Simulation summary

Task: estimate the the study of a defect (r²SCAN+rVV10, against HSE06's band edges) result for P_S in trigonal Mg3Al4As6S8Br2 in P-3m1.
Answer: E_f(defect) at E_F = (E_V + E_C)/2 for the most favorable chemical potentials 0.42 eV

Q: What does r²SCAN+rVV10 give for LiGaSiTeSe3 in P1?
A: The shear modulus of elasticity is 18 GPa and the Young's modulus (Y) is 45 GPa.

Q: What does r²SCAN give for triclinic CuScTi2S6 in P1?
A: The shear modulus of elasticity is 31 GPa and the Young's modulus (Y) is 77 GPa.

Q: What does r²SCAN give for the (010) surface of Mg2Nb2O7 in C2/m?
A: The valence band maximum below the vacuum level is 7.3 eV.